DFT results

Task: estimate the r²SCAN result for Be₄HfOs (F-43m, No. 216).
Answer: electron band mass 0.22 m_0

Task: estimate the r²SCAN result for KMgCl3 (Pnma).
Answer: electron band mass 0.45 m_0

Task: estimate the r²SCAN result for BaBiO₁₄P₄Rb₃ (P2₁, No. 4).
Answer: electron band mass 7.80 m_0

Task: estimate the r²SCAN result for Lu₄O₉Sr₃ (R32, No. 155).
Answer: electron band mass 0.50 m_0

Task: estimate the r²SCAN result for Fe₈GeSi₃Ti₄ (R-3m, No. 166).
Answer: electron band mass 2.10 m_0

Q: What does r²SCAN+rVV10 give for Er₇I₁₂Ir (R-3, No. 148)?
A: The electron band mass is 2.20 m_0.

Task: estimate the r²SCAN result for CuF₆Ta (I4/m, No. 87).
Answer: electron band mass 20.00 m_0

Q: What does r²SCAN+rVV10 give for Cs3ScNp2Te6 (C2/m)?
A: The electron band mass is 0.50 m_0.